Simulation summary

formula & system & functional & remark & result \\
\hline
amorphous Si3N4 with 4.3 NH2 and 4.3 NH per nm², carrying the product of Mo(PhEt)2 → Mo(PhEt)* + PhEt & reaction Mo(PhEt)* + H2 → Mo(H2)* + PhEt (with further changes of bonds, with the co-reactant's H-H bond parted), 1.16 nm² slab cell, gas phase at 10 Pa & transition-state theory on rev-vdW-DF2//r2SCAN+rVV10 & not checked against measurements; a lower path may exist; its edge-sharing tetrahedra may be unusually reactive; one patch of a glass that a learned potential made; other bonds change too; the precursor's own reaction is doubtful; the saddle covers only part of the step; the slab has a lower form & Arrhenius activation energy of the surface reaction starting from the adsorbed state at 250 °C 1.52 eV; log10 of the forward rate constant from the adsorbed state (s⁻¹) at 250 °C -3.0; log10(k_−1/s⁻¹) for the reverse step at 250 °C 2.2; log10 of the reaction probability at 250 °C -16.0 \\
amorphous MoO3 with 4.1 OH per nm² (a model of molybdenum's native oxide) & reaction O-H* + Hf(NO3)4 → O-Hf(NO3)3* + HNO3, 1.46 nm² cell, gas at 10 Pa & transition-state theory on ωB97M-V//r2SCAN+rVV10 & r2SCAN+rVV10 missed its lab check on sticking probabilities; one patch of a glass that a learned potential made & Arrhenius activation energy of the surface reaction starting from the adsorbed state at 250 °C 0.68 eV; log10 of the forward rate constant from the adsorbed state (s⁻¹) at 250 °C 7.6; log10 of the reaction probability at 250 °C -2.8 \\
dehydrated surface of amorphous SiO2 bearing strained, exposed Si centers and 1.4 free OH groups per square nanometer & reaction HfCl4 → HfCl3* + Cl* at a full inhibitor layer of aniline (bound by aniline → C6H6N* + H*; 1.4 per nm²), less one molecule per cell,, 1.45 nm² slab cell, gas phase at 10 Pa & transition-state theory on rev-vdW-DF2//r2SCAN+rVV10 & not checked against measurements; one patch of a glass that a learned potential made; the slab has a lower form; with estimated vibrations & Arrhenius activation energy of the surface reaction starting from the adsorbed state at 250 °C 0.79 eV; log10 of the forward rate constant from the adsorbed state (s⁻¹) at 250 °C 5.5; log10(k_−1/s⁻¹) for the reverse step at 250 °C -10.5; log10 of the reaction probability at 250 °C -1.0 \\
bare TiN(100) slab & reaction RuCp2 → C10H9Ru* + H* (by C-H scission, on the surface's metal atoms; RuCp2 = bis(cyclopentadienyl)ruthenium) at a full inhibitor layer of aniline (bound by aniline → C6H6N* + ½ H2; 4.5 per nm²), less one molecule per cell,, 1.78 nm² slab cell, gas phase at 10 Pa & transition-state theory on r2SCAN+rVV10 & not checked against measurements; an unconfirmed saddle; with estimated vibrations & Arrhenius activation energy of the surface reaction starting from the adsorbed state at 250 °C 1.11 eV; lg(A/s⁻¹) for the forward reaction of the adsorbed reactant, T = 250 °C 12.8; log10 of the forward rate constant from the adsorbed state (s⁻¹) at 250 °C 2.1; log10 of the reaction probability at 250 °C -2.2 \\
Cu2O(100) with 5.6×10¹⁴ cm⁻² bridging OH (copper native oxide model) & reaction O-H* + MoOF4 → O-MoOF3* + HF, 1.43 nm² slab cell, gas phase at 10 Pa & transition-state theory on rev-vdW-DF2//r2SCAN+rVV10 & this method missed its lab check on sticking probabilities; a lower path may exist; an electron probably moves on adsorption & Arrhenius activation energy of the surface reaction starting from the adsorbed state at 250 °C 0.72 eV; log10 of the forward rate constant from the adsorbed state (s⁻¹) at 250 °C 6.1 \\
pristine Ru(0001) & reaction Ru(EtCp)2 → C14H17Ru* + H* (by C-H scission; Ru(EtCp)2 = bis(ethylcyclopentadienyl)ruthenium) at a full inhibitor layer of 1,2-ethanedithiol (bound by ethanedithiol → C2H5S2* + ½ H2; 3.2 per nm²), 1.57 nm² slab cell, gas phase at 10 Pa & transition-state theory on optB88-vdW//r2SCAN+rVV10 & not checked against measurements; the inhibitors move aside, over an unknown barrier; with estimated vibrations & Arrhenius activation energy of the surface reaction starting from the adsorbed state at 250 °C 0.90 eV; log10 of the forward rate constant from the adsorbed state (s⁻¹) at 250 °C 4.2; log10 of the reaction probability at 250 °C -6.5 \\
amorphous Al2O3 with 7.2 OH per nm² & reaction O-H* + MoOF4 → O-MoOF3* + HF at a full inhibitor layer of acetic acid (bound by AcOH + OH* → C2H3O2* + H2O; 5.4 per nm²), less one molecule per cell,, 1.11 nm² cell, gas at 10 Pa & transition-state theory on HSE06-D3(BJ)//r2SCAN+rVV10 & not checked against measurements; one patch of a glass that a learned potential made; the reference layer relaxed to a lower form; the slab has a lower form; with estimated vibrations & Arrhenius activation energy of the surface reaction starting from the adsorbed state at 400 °C 1.74 eV; log10 of the forward rate constant from the adsorbed state (s⁻¹) at 400 °C 0.2; log10(k_−1/s⁻¹) for the reverse step at 400 °C 8.5; log10 of the reaction probability at 400 °C -10.2 \\
pristine Cu(111) & reaction C2H3O2* + H2O → AcOH + OH* at a full inhibitor layer of acetic acid (bound by AcOH → C2H3O2* + ½ H2; 6.7 per nm²), 1.48 nm² slab cell, gas phase at 10 Pa & transition-state theory on rev-vdW-DF2//r2SCAN+rVV10 & r2SCAN+rVV10 missed its lab check on layers' densities and losses; includes a rearrangement of the surface; other bonds change too & Arrhenius activation energy of the surface reaction starting from the adsorbed state at 250 °C 0.36 eV; log10 of the forward rate constant from the adsorbed state (s⁻¹) at 250 °C 9.2 \\
H-capped silicon (100)-(2×1) surface, one H on each atom of the dimers & reaction Si-H* + Mo(cht)(CO)3 → Si-Mo(CO)3(cht·H)* (Mo(cht)(CO)3 = tricarbonyl(cycloheptatriene)molybdenum), 1.18 nm² slab cell, gas phase at 10 Pa & transition-state theory on r2SCAN+rVV10 & this method missed its lab check on sticking probabilities & Arrhenius activation energy of the surface reaction starting from the adsorbed state at 250 °C 1.05 eV; lg(A/s⁻¹) for the forward reaction of the adsorbed reactant, T = 250 °C 12.8; log10 of the forward rate constant from the adsorbed state (s⁻¹) at 250 °C 2.7; log10(k_−1/s⁻¹) for the reverse step at 250 °C 6.7; log10 of the site-normalised forward rate (s⁻¹) at 250 °C, reverse step neglected -6.6 \\
pristine Mo(110) & reaction Mo(NMe2)4 → C8H23MoN4* + H* (by C-H scission; Mo(NMe2)4 = tetrakis(dimethylamido)molybdenum) at a full inhibitor layer of acetylacetone (enol) (bound by Hacac → C5H7O2* + ½ H2; 3.3 per nm²), less one molecule per cell,, 1.54 nm² slab cell, gas phase at 10 Pa & transition-state theory on rev-vdW-DF2//r2SCAN+rVV10 & not checked against measurements; an unconfirmed saddle; with estimated vibrations & Arrhenius activation energy of the surface reaction starting from the adsorbed state at 250 °C 0.85 eV; log10 of the forward rate constant from the adsorbed state (s⁻¹) at 250 °C 1.2; log10(k_−1/s⁻¹) for the reverse step at 250 °C 2.8; log10 of the reaction probability at 250 °C -10.5 \\
a-HfO2 slab with 6.7 surface OH per nm² & reaction C3H7Cl2OSi* + H2O → C3H8Cl2OSi + OH* at a full inhibitor layer of trichloro(propyl)silane (bound by Si(nPr)Cl3 + H* → SiC3H7Cl2* + HCl; 2.5 per nm²), 1.19 nm² slab cell, gas phase at 10 Pa & transition-state theory on ωB97M-V//r2SCAN+rVV10 & r2SCAN+rVV10 missed its lab check on layers' densities and losses; one patch of a glass that a learned potential made & Arrhenius activation energy of the surface reaction starting from the adsorbed state at 250 °C 1.09 eV; log10 of the forward rate constant from the adsorbed state (s⁻¹) at 250 °C 1.1; log10(k_−1/s⁻¹) for the reverse step at 250 °C 10.5; activation energy from the local Arrhenius slope for gaseous product desorption at 250 °C 0.78 eV; log10 of the desorption rate constant of the gaseous product in s⁻¹ at 250 °C 11.1; log10 of the reaction probability at 250 °C -8.3 \\
pristine W(110) & reaction Mo(CO)6 → Mo(CO)5* + CO* at a full inhibitor layer of benzaldehyde (bound by benzaldehyde → C7H5O* + ½ H2; 2.0 per nm²), 1.48 nm² slab cell, gas phase at 10 Pa & transition-state theory on optB88-vdW//r2SCAN+rVV10 & not checked against measurements; from a constrained structure, not a true saddle; with estimated vibrations & Arrhenius activation energy of the surface reaction starting from the adsorbed state at 250 °C 0.69 eV; log10 of the forward rate constant from the adsorbed state (s⁻¹) at 250 °C 6.5; log10(k_−1/s⁻¹) for the reverse step at 250 °C -2.6; log10 of the reaction probability at 250 °C -8.0 \\